| formula | space group | system | theory | remark | result |
|---|---|---|---|---|---|
| In₂YCsI₅Br | P1 | - | DFT (PBEsol) | - | formation energy per atom -1.26 eV/atom |
| BaNb2O6 | C2/m | - | r2SCAN meta-GGA | - | lowest zone-center optical phonon frequency (negative if imaginary) 84.84 cm⁻¹ |
| ordered Sn₀.₁₂₅Ge₀.₂₅Si₀.₆₂₅ | P3m1 | - | DFT (PBEsol) | without LO-TO splitting | highest phonon wavenumber at q = 0 (without LO–TO splitting) 466 cm⁻¹ |
| GaRhRuHf | F4̄3m | (001) in-plane biaxial strain of +1.5% | rev-vdW-DF2 | - | electronic DOS in a window of about ±0.2 eV centered on the Fermi energy 0.111 states/eV per atom; strain energy 7.318 meV atom⁻¹; mean in-plane stress (negative in compression) 5.223 GPa |